Computed values

Crystal & Space group & System & Method & Adsorption energy E$_{ads}$ of OH calculated with the HSE06 hybrid functional [eV] \\
\hline
SrLaFeO4 & P4/nmm & (110) surface, slab: large & the study of adsorption in HSE06 (starting from r2SCAN's structures) & 0.20 \\